First-principles data

B-ditantalum pentoxide [C2/c, #15], Ru-for-Ta substitution
functional: HSE06
emission width at 300 K (electron capture at charge 0): 0.65 eV

CaSc2TiO6 [R3, #146], Ti antisite on the Sc site, Wyckoff position 3a (0, 0, 0.22)
functional: r2SCAN with HSE06 band edges
remark: further charges may be stable
emission width at 300 K (hole capture at charge 0): 0.57 eV

MgGeAs2 [I-42d], Sb on Ge's site
functional: r2SCAN with HSE06 band edges
emission width at 300 K (hole capture at charge 0): 0.30 eV

ilmenite-type MgSnO3 [R-3], interstitial O
functional: r2SCAN with HSE06 band edges
emission width at 300 K (hole capture at charge -2): 0.68 eV